DFT results

Zr2B (C2/m, #12) by r²SCAN -> first-neighbor distance r(B–B) 1.77 Å, shortest Zr–B bond length 2.49 Å
Gd2O2Se (P63/mmc, #194) by r²SCAN -> shortest Gd–O bond length 2.32 Å, shortest Gd–Se bond length 3.01 Å
HoNi5Ge3 (Pnma) by r²SCAN -> shortest Ni–Ge bond length 2.30 Å, shortest Ho–Ge bond length 2.94 Å
Cu3NaRb4F12 (I4/mmm, #139) by r²SCAN -> shortest Cu–F bond length 1.86 Å, shortest Na–F bond length 2.19 Å, shortest Rb–F bond length 2.91 Å
PuNiLaO6 (P-31c, #163) by r²SCAN+U -> shortest Pu–O bond length 2.00 Å, shortest Ni–O bond length 2.07 Å, shortest La–O bond length 2.43 Å
CrAu3 (Pmmn) by r²SCAN -> first-neighbor distance r(Au–Au) 2.83 Å, shortest Cr–Au bond length 2.85 Å
C15H6F4Hg2N2O (P21) by r²SCAN+rVV10 -> shortest C–H bond length 1.08 Å, shortest C–N bond length 1.16 Å, shortest C–O bond length 1.22 Å, shortest C–F bond length 1.33 Å, first-neighbor distance r(C–C) 1.38 Å, shortest Hg–C bond length 2.05 Å
C15H24CrN3 (R3, #146) by r²SCAN+rVV10 -> shortest H–C bond length 1.07 Å, first-neighbor distance r(C–C) 1.23 Å, shortest N–C bond length 1.47 Å, shortest Cr–C bond length 2.02 Å
Fe2LaPbO6 (Imm2, #44) by r²SCAN+U -> shortest Fe–O bond length 1.96 Å, shortest La–O bond length 2.45 Å, shortest Pb–O bond length 2.55 Å
TlIn4Cl5 (I4/m) by r²SCAN+rVV10 -> shortest In–Cl bond length 3.08 Å, shortest Tl–Cl bond length 3.16 Å
Zn2Sr3Ge4 (C2/m, #12) by r²SCAN -> shortest Zn–Ge bond length 2.43 Å, shortest Sr–Ge bond length 3.26 Å
cubic Cu3B7O13Cl boracite by r²SCAN+U -> shortest B–O bond length 1.42 Å, shortest Cu–O bond length 1.99 Å, shortest Cu–Cl bond length 2.98 Å
CuRh4Nb3 (Pmma, #51) by r²SCAN -> shortest Nb–Rh bond length 2.63 Å, shortest Rh–Cu bond length 2.70 Å
Ba2NiPt6Si (R-3m) by r²SCAN -> shortest Pt–Si bond length 2.44 Å, shortest Ni–Pt bond length 2.47 Å, shortest Ba–Ni bond length 2.99 Å
TaRb3Br2F6 (C2/m, #12) by r²SCAN -> shortest Ta–F bond length 1.90 Å, shortest Rb–F bond length 2.94 Å, shortest Rb–Br bond length 3.28 Å
Ba2N2At (C2/c, #15) by r²SCAN+rVV10 -> first-neighbor distance r(N–N) 1.29 Å, shortest Ba–N bond length 2.56 Å, shortest Ba–At bond length 3.64 Å